1. ZnSnSb2 (I-42d), germanium incorporated on the antimony sublattice (Ge_Sb), 1/16 substitution: r²SCAN average bond length at the dopant site (4 nearest neighbors) 2.557 Å, ΔV_atom/V_atom -1.509 %
2. SiO2 (P1), silver incorporated on the silicon sublattice (Ag_Si) (site 2 of 4), 1/8 substitution: GGA-PBE average bond length at the dopant site (4 nearest neighbors) 1.979 Å, ΔV_atom/V_atom -2.061 %
3. monoclinic GaAlO3 (C2/m), chlorine incorporated on the oxygen sublattice (Cl_O) (next to 3 Al and 1 Ga), 16.7% Cl substitution: GGA-PBEsol average bond length at the dopant site (4 nearest neighbors) 2.775 Å, ΔV_atom/V_atom 65.66 %
4. K2Sb4S7 (C2/c), silicon incorporated on the antimony sublattice (Si_Sb) (4-fold site), 1/8 substitution: r²SCAN average bond length at the dopant site (4 nearest neighbors) 2.139 Å, ΔV_atom/V_atom -1.601 %